Computed values

crystal & system & theory & remark & E_TS relative to the separated reactants [eV] & reaction barrier from the adsorbed state [eV] \\
\hline
bare TiN(100) & reaction [C2H3O2]* + RuCpEt(CO)2 → [C2H3O2]Ru(C5H5)Et(CO)* + CO (RuCpEt(CO)2 = dicarbonyl(cyclopentadienyl)(ethyl)ruthenium) at a full inhibitor layer of acetic acid (bound by AcOH → C2H3O2* + ½ H2; 5.6 per nm²), 1.78 nm² cell & optB88-vdW//r2SCAN+rVV10 & not checked against measurements; from a constrained structure, not a true saddle & 4.56 & 5.15 \\